Calculated properties

formula	space group	theory	remark	ΔHf [eV atom⁻¹]
Al6GaP3As4	R3m, no. 160	rVV10	-	-0.5
La2W4Pb2SiGeC2	I4mm, no. 107	MACE-MPA-0 (machine-learned potential)	-	-0.1
B2NSb	I-42d, no. 122	r2SCAN meta-GGA	-	0.4
Mn2RuSi	F-43m, no. 216	DFT-LDA	doubtful: it includes the strain energy of another functional's geometry	-0.1
BeZnSn2As4	I-4, no. 82	PET-OMat-S+D3(BJ) (machine-learned potential)	-	-0.1
CuAu2AsSe4	I-42m, no. 121	TM	-	0.2
NbHgI4	C2/m, no. 12	r2SCAN+D3(BJ)	-	-0.6
Cu2HgGeS3Se	Cm, no. 8	r2SCAN meta-GGA	-	-0.4